- a single Ag adatom on W(110) under 1.5% of biaxial tension: r2SCAN+rVV10 (remark: this method missed its lab check on metal adatoms) adatom binding energy relative to the free atom (negative = bound) -3.199 eV